{"compound": "elementary step Si(CH3)(OC(CF3)(CHC(CF3)(O)))* → SiOC(CF3)(CHC(CF3)(O))* + CH3* over Cu(111)", "method": "RPBE//rev-vdW-DF2", "remark": "not checked against measurements", "ΔE of reaction with adsorbates at infinite separation [eV]": 1.26}